Rh₈Ir (301) (I4/mmm) | DFT-r2SCAN | surface energy: 2.30 J/m2
GdCo₃B₂ (0001) (P6/mmm) | DFT-r2SCAN | surface energy: 2.29 J/m2